Relaxed structures from a DFT study of the reaction O-H* + O-Zr(NMe2)3* → (O)2Zr(NMe2)2* + HNMe2 (later ligand exchange; following O-H* + Zr(NMe2)4 → O-Zr(NMe2)3* + HNMe2; the grafted Zr is bonded to two O and one OH of the surface) on amorphous Ta2O5 with 4.7 OH per nm²

They can include metastable forms and reference structures, such as a clean host or a free molecule. Learned potentials proposed many of the starting structures, and made any amorphous part.

A slab (C6H29N3O66Ta24Zr), relaxed in r2SCAN+rVV10 with the first 49 atoms held:
129
Lattice="11.1278 0 0 -0.443 11.4116 0 0 0 27.5" pbc="T T F"
H 3.724 9.519 6
H 2.882 7.387 6.176
O 2.842 9.295 6.318
O 2.924 6.495 6.567
H 0.595 9.244 6.573
H 1.854 0.684 7.546
O 0.745 9.534 7.479
H 6.773 5.905 7.679
O 9.882 7.999 7.74
O 7.698 6.181 7.752
O 4.599 10.291 7.785
O 2.536 0.328 8.125
O 4.84 5.154 8.054
Ta 2.679 9.712 8.248
Ta 3.183 6.081 8.387
O 7.596 0.341 8.471
O 9.711 10.951 8.577
H 5.228 4.593 8.747
O 1.61 5.16 8.701
O 10.525 2.332 8.774
O 10.202 5.142 8.752
Ta 9.133 6.652 8.841
O 3.209 7.957 8.753
Ta 5.841 0.005 9.033
O 1.934 2.64 8.963
Ta 10.502 9.309 9.037
O 4.866 1.625 9.154
Ta 9.224 1.087 9.33
Ta 0.371 3.85 9.551
O 7.918 2.576 9.663
O 1.227 9.525 9.707
Ta 3.028 1.444 9.814
O 8.508 8.423 9.819
O 3.427 10.754 9.916
O -0.254 7.551 10.129
O 3.652 5.793 10.381
O 8.093 5.995 10.474
O 5.946 4.169 10.618
O 5.814 10.594 10.649
Ta 7.89 4.029 10.814
O 9.86 3.814 10.904
O 9.649 0.663 11.041
O 5.704 8.032 10.97
O 10.435 9.963 11.014
O 1.763 1.004 11.234
O 3.557 2.826 11.165
O 1.224 3.877 11.188
Ta 7.494 7.897 11.373
O 2.809 8.551 11.393
Ta 4.318 4.61 11.556
Ta 0.802 8.41 11.568
Ta 4.37 9.516 11.556
Ta -0.217 11.397 12.222
O -0.045 2.024 12.541
O 1.303 6.802 12.505
O 7.708 9.35 12.492
O 3.795 11.155 12.512
O 7.996 3.501 12.583
Ta 1.944 2.719 12.711
O 10.241 8.061 12.732
O 1.006 9.986 12.71
O 5.351 5.529 12.885
Ta 10.026 3.564 12.975
O 2.904 4.611 12.96
O 9.969 5.402 12.973
O 7.699 6.775 12.995
O 4.832 8.938 13.331
O 3.577 2.275 13.639
O 9.712 11.1 13.697
O 1.619 0.885 13.778
O 0.768 3.899 13.847
Ta 3.475 0.37 14.062
Ta 1.738 5.802 14.119
Ta 9.634 6.973 14.074
O 6.588 11.222 14.069
Ta 8.215 10.164 14.25
Ta 6.495 5.913 14.32
O 2.97 7.156 14.604
O 9.35 3.085 14.731
O 8.657 8.431 14.94
O 2.879 10.03 14.944
O 0.109 6.576 14.964
Ta 4.106 8.604 15.055
O 6.256 4.219 15.208
O 8.317 5.61 15.164
O 5.656 7.182 15.297
O 4.812 0.763 15.407
Ta 7.955 3.648 15.848
O 2.315 5.005 15.818
Ta 6.568 0.184 15.899
H 2.028 4.122 16.063
O 7.956 10.758 16.057
O 5.374 9.709 16.154
O 7.286 1.947 16.311
H 7.589 7.286 17.086
O 3.642 8.189 17.073
H 3.19 7.362 17.273
H 5.141 6.103 17.498
H 7.806 9.651 17.469
O 8.503 4.175 17.59
H 8.928 5.026 17.728
H 9.149 7.743 17.79
O 5.878 11.291 17.944
C 8.069 7.695 17.974
N 7.531 9.035 18.251
Zr 5.171 9.134 18.25
H 6.392 0.638 18.525
C 5.232 6.008 18.582
H 6.136 5.414 18.786
H 7.864 7.047 18.827
H 4.377 5.413 18.941
N 5.278 7.306 19.231
H 9.204 9.584 19.442
C 8.11 9.588 19.483
H 7.772 10.615 19.615
H 2.895 8.345 19.828
N 4.164 10.028 19.816
H 3.959 0.638 19.997
H 2.056 9.894 20.025
H 5.681 0.359 20.322
H 7.791 8.99 20.338
C 2.969 9.336 20.279
C 4.24 11.34 20.421
C 5.48 7.147 20.654
H 6.441 6.658 20.883
H 4.696 6.515 21.1
H 5.459 8.115 21.16
H 2.981 9.208 21.372
H 4.037 11.276 21.499

A slab (C6H29N3O66Ta24Zr), relaxed in r2SCAN+rVV10 with the first 49 atoms held:
129
Lattice="11.1278 0 0 -0.443 11.4116 0 0 0 27.5" pbc="T T F"
H 3.724 9.519 6
H 2.882 7.387 6.176
O 2.842 9.295 6.318
O 2.924 6.495 6.567
H 0.595 9.244 6.573
H 1.854 0.684 7.546
O 0.745 9.534 7.479
H 6.773 5.905 7.679
O 9.882 7.999 7.74
O 7.698 6.181 7.752
O 4.599 10.291 7.785
O 2.536 0.328 8.125
O 4.84 5.154 8.054
Ta 2.679 9.712 8.248
Ta 3.183 6.081 8.387
O 7.596 0.341 8.471
O 9.711 10.951 8.577
H 5.228 4.593 8.747
O 1.61 5.16 8.701
O 10.525 2.332 8.774
O 10.202 5.142 8.752
Ta 9.133 6.652 8.841
O 3.209 7.957 8.753
Ta 5.841 0.005 9.033
O 1.934 2.64 8.963
Ta 10.502 9.309 9.037
O 4.866 1.625 9.154
Ta 9.224 1.087 9.33
Ta 0.371 3.85 9.551
O 7.918 2.576 9.663
O 1.227 9.525 9.707
Ta 3.028 1.444 9.814
O 8.508 8.423 9.819
O 3.427 10.754 9.916
O -0.254 7.551 10.129
O 3.652 5.793 10.381
O 8.093 5.995 10.474
O 5.946 4.169 10.618
O 5.814 10.594 10.649
Ta 7.89 4.029 10.814
O 9.86 3.814 10.904
O 9.649 0.663 11.041
O 5.704 8.032 10.97
O 10.435 9.963 11.014
O 1.763 1.004 11.234
O 3.557 2.826 11.165
O 1.224 3.877 11.188
Ta 7.494 7.897 11.373
O 2.809 8.551 11.393
Ta 4.319 4.611 11.555
Ta 0.803 8.411 11.566
Ta 4.371 9.517 11.559
Ta -0.217 11.397 12.222
O -0.045 2.023 12.544
O 1.299 6.797 12.497
O 7.706 9.351 12.492
O 3.794 11.156 12.514
O 7.997 3.498 12.583
Ta 1.945 2.718 12.71
O 10.24 8.06 12.73
O 1.004 9.985 12.711
O 5.35 5.531 12.885
Ta 10.025 3.563 12.977
O 2.904 4.609 12.958
O 9.97 5.401 12.976
O 7.7 6.774 12.994
O 4.837 8.943 13.332
O 3.578 2.275 13.64
O 9.711 11.101 13.697
O 1.621 0.884 13.779
O 0.77 3.898 13.849
Ta 3.476 0.371 14.066
Ta 1.731 5.799 14.111
Ta 9.633 6.975 14.074
O 6.586 11.229 14.072
Ta 8.212 10.165 14.247
Ta 6.495 5.916 14.32
O 2.967 7.161 14.577
O 9.351 3.09 14.735
O 8.658 8.434 14.938
O 2.877 10.03 14.945
O 0.109 6.578 14.962
Ta 4.098 8.596 15.052
O 6.257 4.221 15.208
O 8.317 5.614 15.166
O 5.663 7.192 15.291
O 4.811 0.768 15.415
O 2.327 5.024 15.816
Ta 6.569 0.192 15.901
Ta 7.956 3.656 15.85
H 2.05 4.14 16.071
O 7.952 10.757 16.056
O 5.354 9.724 16.167
O 7.292 1.952 16.31
O 3.66 8.143 17.049
H 7.538 7.302 17.123
H 3.189 7.33 17.259
H 7.784 9.655 17.463
O 8.491 4.185 17.597
H 4.964 5.997 17.636
H 8.903 5.042 17.741
H 9.136 7.75 17.742
C 8.066 7.714 17.982
O 5.902 11.297 17.953
Zr 5.141 9.166 18.231
N 7.552 9.06 18.274
H 6.581 0.579 18.573
C 5.198 6.002 18.702
H 6.139 5.445 18.833
H 7.903 7.071 18.847
H 4.411 0.677 18.931
H 4.416 5.43 19.225
N 5.295 7.352 19.215
H 9.326 9.667 19.277
H 2.797 0.128 19.381
C 8.242 9.642 19.433
C 3.865 0.05 19.633
N 3.866 10.081 19.577
H 7.894 10.662 19.594
H 1.939 9.393 20.107
H 8.035 9.05 20.324
H 3.242 8.22 20.354
C 2.989 9.277 20.417
H 3.985 0.466 20.645
C 5.698 7.358 20.604
H 6.687 6.896 20.759
H 5.739 8.379 20.998
H 4.986 6.799 21.231
H 3.049 9.589 21.47

A slab (C6H29N3O66Ta24Zr), relaxed in r2SCAN+rVV10 with the first 49 atoms held:
129
Lattice="11.1278 0 0 -0.443 11.4116 0 0 0 27.5" pbc="T T F"
H 3.724 9.519 6
H 2.882 7.387 6.176
O 2.842 9.295 6.318
O 2.924 6.495 6.567
H 0.595 9.244 6.573
H 1.854 0.684 7.546
O 0.745 9.534 7.479
H 6.773 5.905 7.679
O 9.882 7.999 7.74
O 7.698 6.181 7.752
O 4.599 10.292 7.785
O 2.536 0.328 8.125
O 4.84 5.154 8.054
Ta 2.679 9.712 8.248
Ta 3.183 6.081 8.387
O 7.596 0.341 8.471
O 9.711 10.951 8.577
H 5.228 4.592 8.747
O 1.61 5.16 8.701
O 10.525 2.332 8.774
O 10.202 5.142 8.752
Ta 9.133 6.652 8.841
O 3.209 7.957 8.753
Ta 5.841 0.005 9.033
O 1.934 2.64 8.963
Ta 10.502 9.309 9.037
O 4.866 1.625 9.154
Ta 9.224 1.087 9.33
Ta 0.372 3.85 9.551
O 7.918 2.576 9.663
O 1.227 9.526 9.707
Ta 3.028 1.444 9.814
O 8.508 8.423 9.819
O 3.427 10.754 9.916
O -0.254 7.551 10.128
O 3.652 5.792 10.381
O 8.093 5.994 10.474
O 5.946 4.169 10.618
O 5.814 10.594 10.649
Ta 7.89 4.029 10.814
O 9.86 3.814 10.904
O 9.649 0.663 11.041
O 5.704 8.032 10.97
O 10.435 9.963 11.014
O 1.763 1.004 11.234
O 3.557 2.826 11.165
O 1.224 3.877 11.188
Ta 7.494 7.897 11.373
O 2.809 8.551 11.393
Ta 4.328 4.621 11.559
Ta 0.795 8.432 11.559
Ta 4.373 9.517 11.574
Ta -0.243 11.404 12.244
O -0.025 2.032 12.53
O 1.261 6.792 12.461
O 7.716 9.374 12.47
O 8.006 3.535 12.594
O 3.799 11.124 12.554
Ta 1.962 2.704 12.701
O 10.218 8.081 12.727
O 0.986 9.993 12.718
O 5.352 5.573 12.873
Ta 10.054 3.585 12.967
O 2.925 4.576 12.966
O 9.997 5.421 12.984
O 7.699 6.782 12.981
O 4.882 8.916 13.337
O 3.612 2.235 13.622
O 9.656 11.13 13.694
O 1.613 0.891 13.797
O 0.801 3.903 13.848
Ta 3.465 0.375 14.097
Ta 1.721 5.809 14.053
Ta 9.63 7.002 14.084
Ta 8.134 10.165 14.194
O 6.637 11.207 14.206
Ta 6.524 5.884 14.314
O 3.1 7.057 14.352
O 9.428 3.056 14.706
O 0.13 6.65 14.936
O 8.595 8.42 14.943
O 2.758 9.954 14.913
Ta 4.004 8.602 15.002
O 6.248 4.179 15.113
O 8.323 5.571 15.116
O 5.78 7.127 15.445
O 4.662 0.672 15.558
Ta 7.949 3.555 15.752
O 2.262 5.218 15.873
O 7.303 1.873 16.087
Ta 6.39 0.114 16.232
O 5.289 9.559 16.156
O 7.879 10.59 16.226
H 1.721 4.567 16.327
H 3.185 6.868 16.771
O 3.646 7.723 16.857
H 7.95 9.857 16.873
H 4.295 5.08 17.096
H 8.062 6.745 17.309
H 9.383 7.894 17.405
O 8.437 4.031 17.528
Zr 5.773 7.86 17.521
H 3.254 10.088 17.928
O 6.275 0.14 17.999
H 5.344 3.996 18.011
C 8.517 7.51 17.958
C 4.756 4.923 18.071
H 8.364 3.371 18.224
N 7.57 8.573 18.292
N 5.597 6.041 18.463
H 3.955 4.748 18.805
H 9.084 9.941 18.842
H 8.873 6.984 18.853
C 3.388 9.679 18.926
H 5.334 10.148 18.912
H 2.738 8.814 19.041
N 4.796 9.28 19.111
C 8.144 9.521 19.225
H 7.459 10.352 19.394
H 6.947 4.837 19.553
C 6.311 5.722 19.685
H 3.121 10.444 19.663
H 6.948 6.55 20.003
H 8.381 9.039 20.186
H 5.61 5.503 20.504
C 5.025 8.861 20.501
H 4.442 7.963 20.709
H 6.078 8.636 20.657
H 4.723 9.646 21.202

A slab (C6H29N3O66Ta24Zr), relaxed in r2SCAN+rVV10 with the first 49 atoms held:
129
Lattice="11.1278 0 0 -0.443 11.4116 0 0 0 27.5" pbc="T T F"
H 3.724 9.519 6
H 2.882 7.387 6.176
O 2.842 9.295 6.318
O 2.924 6.495 6.567
H 0.595 9.244 6.573
H 1.854 0.684 7.546
O 0.745 9.534 7.479
H 6.773 5.905 7.679
O 9.882 7.999 7.74
O 7.698 6.181 7.752
O 4.599 10.291 7.785
O 2.536 0.328 8.125
O 4.84 5.154 8.054
Ta 2.679 9.712 8.248
Ta 3.183 6.081 8.387
O 7.596 0.341 8.471
O 9.711 10.951 8.577
H 5.228 4.593 8.747
O 1.61 5.16 8.701
O 10.525 2.332 8.774
O 10.202 5.142 8.752
Ta 9.133 6.652 8.841
O 3.209 7.957 8.753
Ta 5.841 0.005 9.033
O 1.934 2.64 8.963
Ta 10.502 9.309 9.037
O 4.866 1.625 9.154
Ta 9.224 1.087 9.33
Ta 0.371 3.85 9.551
O 7.918 2.576 9.663
O 1.227 9.525 9.707
Ta 3.028 1.444 9.814
O 8.508 8.423 9.819
O 3.427 10.754 9.916
O -0.254 7.551 10.129
O 3.652 5.793 10.381
O 8.093 5.995 10.474
O 5.946 4.169 10.618
O 5.814 10.594 10.649
Ta 7.89 4.029 10.814
O 9.86 3.814 10.904
O 9.649 0.663 11.041
O 5.704 8.032 10.97
O 10.435 9.963 11.014
O 1.763 1.004 11.234
O 3.557 2.826 11.165
O 1.224 3.877 11.188
Ta 7.494 7.897 11.373
O 2.809 8.551 11.393
Ta 4.332 4.621 11.557
Ta 0.791 8.433 11.556
Ta 4.374 9.51 11.567
Ta 0.195 0.004 12.234
O -0.053 2.044 12.537
O 1.265 6.796 12.468
O 7.704 9.4 12.46
O 3.767 11.116 12.537
O 7.994 3.515 12.599
Ta 1.94 2.716 12.697
O 10.208 8.074 12.703
O 0.984 9.999 12.716
O 5.345 5.584 12.867
Ta 10.008 3.567 13.038
O 2.93 4.568 12.972
O 9.993 5.41 12.964
O 7.688 6.808 12.97
O 4.881 8.931 13.341
O 3.57 2.202 13.622
O 9.641 11.12 13.689
O 1.561 0.875 13.788
O 0.807 3.911 13.855
Ta 1.723 5.798 14.045
Ta 3.398 0.331 14.067
Ta 9.634 6.977 14.057
Ta 8.143 10.139 14.182
O 6.569 11.162 14.217
Ta 6.485 5.933 14.33
O 3.12 7.048 14.327
O 9.46 3.134 14.793
O 0.125 6.635 14.924
O 8.623 8.443 14.919
O 2.756 9.934 14.924
Ta 4.009 8.575 15.004
O 8.302 5.616 15.057
O 6.177 4.312 15.238
O 4.659 0.667 15.491
O 5.789 7.21 15.453
Ta 7.921 3.672 15.85
O 2.268 5.26 15.887
Ta 6.411 0.212 16.067
O 7.222 1.893 16.073
O 5.261 9.59 16.199
O 7.874 10.613 16.192
H 1.677 4.671 16.366
H 3.18 6.823 16.727
O 3.644 7.675 16.847
H 7.943 9.875 16.837
H 4.539 4.973 16.979
H 8.363 6.774 17.107
H 9.61 7.976 17.412
O 8.197 4.176 17.504
Zr 5.728 8.103 17.591
C 8.722 7.496 17.842
H 6.734 5.425 17.863
O 6.252 0.118 17.969
C 4.767 4.974 18.041
H 3.16 9.777 18.086
N 7.698 8.482 18.184
N 5.92 5.858 18.326
H 4.992 3.949 18.353
H 5.519 10.741 18.466
H 3.898 5.333 18.593
H 9.042 6.933 18.729
H 9.143 9.919 18.749
C 8.242 9.433 19.147
C 3.475 9.642 19.119
N 4.815 9.061 19.186
H 7.522 10.216 19.379
H 2.741 8.996 19.616
H 3.457 10.62 19.617
C 6.252 5.796 19.765
H 7.129 6.41 19.968
H 6.468 4.765 20.058
H 8.537 8.929 20.079
H 5.409 6.167 20.349
H 6.255 8.564 20.648
C 5.278 9.038 20.565
H 5.36 10.055 20.973
H 4.575 8.488 21.205

A slab (C4H22N2O66Ta24Zr), relaxed in r2SCAN+rVV10 with the first 49 atoms held:
119
Lattice="11.1278 0 0 -0.443 11.4116 0 0 0 27.5" pbc="T T F"
H 3.724 9.519 6
H 2.882 7.387 6.176
O 2.842 9.295 6.318
O 2.924 6.495 6.567
H 0.595 9.244 6.573
H 1.854 0.684 7.546
O 0.745 9.534 7.479
H 6.773 5.905 7.679
O 9.882 7.999 7.74
O 7.698 6.181 7.752
O 4.599 10.291 7.785
O 2.536 0.328 8.125
O 4.84 5.154 8.054
Ta 2.679 9.712 8.248
Ta 3.183 6.081 8.387
O 7.596 0.341 8.471
O 9.711 10.951 8.577
H 5.228 4.593 8.747
O 1.61 5.16 8.701
O 10.525 2.332 8.774
O 10.202 5.142 8.752
Ta 9.133 6.652 8.841
O 3.209 7.957 8.753
Ta 5.841 0.005 9.033
O 1.934 2.64 8.963
Ta 10.502 9.309 9.037
O 4.866 1.625 9.154
Ta 9.224 1.087 9.33
Ta 0.371 3.85 9.551
O 7.918 2.576 9.663
O 1.227 9.525 9.707
Ta 3.028 1.444 9.814
O 8.508 8.423 9.819
O 3.427 10.754 9.916
O -0.254 7.551 10.129
O 3.652 5.793 10.381
O 8.093 5.995 10.474
O 5.946 4.169 10.618
O 5.814 10.594 10.649
Ta 7.89 4.029 10.814
O 9.86 3.814 10.904
O 9.649 0.663 11.041
O 5.704 8.032 10.97
O 10.435 9.963 11.014
O 1.763 1.004 11.234
O 3.557 2.826 11.165
O 1.224 3.877 11.188
Ta 7.494 7.897 11.373
O 2.809 8.551 11.393
Ta 4.357 9.529 11.545
Ta 4.326 4.61 11.558
Ta 0.786 8.413 11.57
Ta 0.227 0.006 12.205
O -0.065 2.043 12.55
O 1.282 6.804 12.493
O 7.701 9.418 12.461
O 3.752 11.164 12.499
O 7.983 3.5 12.593
Ta 1.922 2.743 12.711
O 10.203 8.068 12.711
O 1.001 9.998 12.706
O 5.371 5.49 12.9
O 2.909 4.611 12.961
O 9.97 5.402 12.976
O 7.681 6.825 12.985
Ta 9.981 3.556 13.057
O 4.86 9.015 13.324
O 3.545 2.253 13.635
O 9.711 11.092 13.696
O 1.57 0.876 13.776
O 0.788 3.916 13.866
Ta 3.402 0.35 14.046
Ta 1.726 5.8 14.098
Ta 9.627 6.963 14.075
Ta 8.215 10.135 14.152
O 6.689 11.315 14.172
Ta 6.471 5.927 14.367
O 3.008 7.163 14.49
O 9.414 3.14 14.805
O 0.115 6.607 14.939
O 8.679 8.483 14.95
Ta 4.103 8.591 15.017
O 2.857 10.028 14.953
O 8.32 5.666 15.104
O 5.689 7.303 15.249
O 4.733 0.798 15.425
O 6.197 4.407 15.441
Ta 6.466 0.308 15.915
O 2.315 5.143 15.852
Ta 7.98 3.76 15.976
O 7.955 10.72 16.138
H 1.916 4.352 16.225
O 5.295 9.786 16.156
O 7.231 1.968 16.257
H 8.205 10.113 16.84
O 3.665 8.036 17.03
H 3.281 7.152 17.11
H 7.194 7.939 17.126
O 8.468 4.176 17.586
O 5.856 11.326 17.957
H 7.429 6.562 18.2
C 7.384 7.658 18.167
Zr 4.945 9.326 18.157
H 8.38 8.033 18.447
H 6.601 0.552 18.608
H 3.83 0.714 19.067
N 6.353 8.19 19.052
H 1.882 11.259 19.415
N 3.644 10.101 19.495
C 2.942 11.346 19.688
H 3.607 8.052 19.999
H 2.023 8.828 20.002
C 3.082 8.991 20.241
C 6.559 7.801 20.431
H 6.534 6.709 20.544
H 3.431 0.262 20.735
H 7.536 8.145 20.795
H 5.792 8.234 21.075
H 3.179 9.13 21.326

A slab (C4H22N2O66Ta24Zr), relaxed in r2SCAN+rVV10 with the first 49 atoms held:
119
Lattice="11.1278 0 0 -0.443 11.4116 0 0 0 27.5" pbc="T T F"
H 3.724 9.519 6
H 2.882 7.387 6.176
O 2.842 9.295 6.318
O 2.924 6.495 6.567
H 0.595 9.244 6.573
H 1.854 0.684 7.546
O 0.745 9.534 7.479
H 6.773 5.905 7.679
O 9.882 7.999 7.74
O 7.698 6.181 7.752
O 4.599 10.291 7.785
O 2.536 0.328 8.125
O 4.84 5.154 8.054
Ta 2.679 9.712 8.248
Ta 3.183 6.081 8.387
O 7.596 0.341 8.471
O 9.711 10.951 8.577
H 5.228 4.593 8.747
O 1.61 5.16 8.701
O 10.525 2.332 8.774
O 10.202 5.142 8.752
Ta 9.133 6.652 8.841
O 3.209 7.957 8.753
Ta 5.841 0.005 9.033
O 1.934 2.64 8.963
Ta 10.502 9.309 9.037
O 4.866 1.625 9.154
Ta 9.224 1.087 9.33
Ta 0.371 3.85 9.551
O 7.918 2.576 9.663
O 1.227 9.525 9.707
Ta 3.028 1.444 9.814
O 8.508 8.423 9.819
O 3.427 10.754 9.916
O -0.254 7.551 10.129
O 3.652 5.793 10.381
O 8.093 5.995 10.474
O 5.946 4.169 10.618
O 5.814 10.594 10.649
Ta 7.89 4.029 10.814
O 9.86 3.814 10.904
O 9.649 0.663 11.041
O 5.704 8.032 10.97
O 10.435 9.963 11.014
O 1.763 1.004 11.234
O 3.557 2.826 11.165
O 1.224 3.877 11.188
Ta 7.494 7.897 11.373
O 2.809 8.551 11.393
Ta 4.358 9.528 11.548
Ta 4.327 4.611 11.558
Ta 0.787 8.413 11.569
Ta 0.227 0.006 12.205
O 1.281 6.804 12.493
O 7.701 9.418 12.46
O 3.754 11.168 12.496
O -0.065 2.043 12.551
O 7.982 3.499 12.592
Ta 1.922 2.743 12.71
O 10.201 8.068 12.708
O 0.999 9.997 12.707
O 5.37 5.493 12.901
O 2.909 4.611 12.961
O 9.97 5.401 12.976
O 7.682 6.825 12.984
Ta 9.98 3.555 13.057
O 4.857 9.016 13.326
O 3.546 2.255 13.635
O 9.708 11.094 13.695
O 1.572 0.876 13.776
O 0.787 3.916 13.866
Ta 3.405 0.352 14.044
Ta 1.726 5.799 14.098
Ta 9.628 6.962 14.073
Ta 8.214 10.134 14.151
O 6.678 11.302 14.177
Ta 6.47 5.933 14.367
O 3.01 7.159 14.489
O 9.41 3.141 14.805
O 0.116 6.61 14.939
O 8.681 8.484 14.949
O 2.852 10.029 14.95
Ta 4.099 8.589 15.023
O 8.319 5.667 15.103
O 5.699 7.318 15.245
O 4.728 0.797 15.433
O 6.194 4.414 15.444
Ta 6.463 0.304 15.921
O 2.304 5.141 15.854
Ta 7.974 3.761 15.975
O 7.955 10.723 16.134
H 1.891 4.36 16.23
O 5.269 9.794 16.177
O 7.223 1.969 16.254
H 8.219 10.138 16.849
O 3.671 8.044 17.018
H 3.252 7.182 17.137
H 7.289 8.017 17.124
O 8.461 4.177 17.585
H 2.814 10.888 17.573
O 5.896 11.322 17.965
H 7.483 6.595 18.145
C 7.428 7.69 18.159
Zr 4.933 9.342 18.183
H 8.401 8.063 18.514
H 6.575 0.595 18.595
C 2.535 10.852 18.636
H 1.522 10.431 18.678
H 2.939 0.477 18.996
N 6.342 8.166 19.009
N 3.477 10.049 19.395
H 6.434 6.57 20.38
C 6.44 7.667 20.364
H 7.369 8.001 20.846
C 3.133 9.948 20.793
H 2.151 9.475 20.931
H 5.603 8.017 20.973
H 3.87 9.351 21.334
H 3.091 10.937 21.269

A slab (C4H22N2O66Ta24Zr), relaxed in r2SCAN+rVV10 with the first 49 atoms held:
119
Lattice="11.1278 0 0 -0.443 11.4116 0 0 0 27.5" pbc="T T F"
H 3.724 9.519 6
H 2.882 7.387 6.176
O 2.842 9.295 6.318
O 2.924 6.495 6.567
H 0.595 9.244 6.573
H 1.854 0.684 7.546
O 0.745 9.534 7.479
H 6.773 5.905 7.679
O 9.882 7.999 7.74
O 7.698 6.181 7.752
O 4.599 10.291 7.785
O 2.536 0.328 8.125
O 4.84 5.154 8.054
Ta 2.679 9.712 8.248
Ta 3.183 6.081 8.387
O 7.596 0.341 8.471
O 9.711 10.951 8.577
H 5.228 4.593 8.747
O 1.61 5.16 8.701
O 10.525 2.332 8.774
O 10.202 5.142 8.752
Ta 9.133 6.652 8.841
O 3.209 7.957 8.753
Ta 5.841 0.005 9.033
O 1.934 2.64 8.963
Ta 10.502 9.309 9.037
O 4.866 1.625 9.154
Ta 9.224 1.087 9.33
Ta 0.371 3.85 9.551
O 7.918 2.576 9.663
O 1.227 9.525 9.707
Ta 3.028 1.444 9.814
O 8.508 8.423 9.819
O 3.427 10.754 9.916
O -0.254 7.551 10.129
O 3.652 5.793 10.381
O 8.093 5.995 10.474
O 5.946 4.169 10.618
O 5.814 10.594 10.649
Ta 7.89 4.029 10.814
O 9.86 3.814 10.904
O 9.649 0.663 11.041
O 5.704 8.032 10.97
O 10.435 9.963 11.014
O 1.763 1.004 11.234
O 3.557 2.826 11.165
O 1.224 3.877 11.188
Ta 7.494 7.897 11.373
O 2.809 8.551 11.393
Ta 4.356 9.528 11.545
Ta 4.326 4.61 11.558
Ta 0.786 8.412 11.572
Ta 0.226 0.007 12.205
O -0.067 2.043 12.547
O 1.288 6.81 12.502
O 7.698 9.417 12.462
O 3.752 11.163 12.497
O 7.982 3.503 12.593
Ta 1.92 2.743 12.71
O 10.203 8.07 12.709
O 1.003 10 12.704
O 5.371 5.491 12.903
O 2.91 4.612 12.963
O 9.973 5.404 12.974
O 7.683 6.826 12.984
Ta 9.983 3.558 13.055
O 4.852 9.012 13.327
O 3.542 2.249 13.633
O 9.711 11.09 13.699
O 1.565 0.876 13.777
O 0.785 3.916 13.862
Ta 3.396 0.345 14.041
Ta 1.732 5.8 14.107
Ta 9.631 6.963 14.075
Ta 8.215 10.133 14.151
O 6.691 11.322 14.162
Ta 6.474 5.932 14.366
O 3.011 7.153 14.526
O 9.414 3.138 14.802
O 0.117 6.611 14.941
O 8.683 8.482 14.949
Ta 4.111 8.592 15.028
O 2.853 10.024 14.953
O 8.324 5.663 15.098
O 5.706 7.318 15.249
O 4.726 0.797 15.42
O 6.198 4.421 15.453
Ta 6.464 0.309 15.902
O 2.283 5.11 15.856
Ta 7.983 3.762 15.973
O 7.934 10.698 16.139
O 7.225 1.971 16.247
H 1.859 4.327 16.218
O 5.277 9.802 16.166
H 8.115 10.045 16.821
O 3.699 8.072 17.047
H 3.203 7.259 17.202
H 6.644 6.77 17.541
O 8.482 4.166 17.582
H 2.808 10.936 17.695
O 5.875 11.356 17.961
Zr 4.931 9.389 18.192
H 8.103 7.211 18.438
C 7.024 7.036 18.527
H 6.517 0.659 18.572
H 1.544 10.466 18.828
C 2.558 10.881 18.765
N 6.326 8.208 19.03
H 2.979 0.501 19.142
H 6.886 6.173 19.188
N 3.518 10.059 19.481
C 6.772 8.64 20.341
H 7.845 8.872 20.348
H 6.244 9.553 20.652
C 3.213 9.922 20.884
H 2.224 9.469 21.034
H 6.584 7.877 21.108
H 3.949 9.284 21.377
H 3.208 10.896 21.395
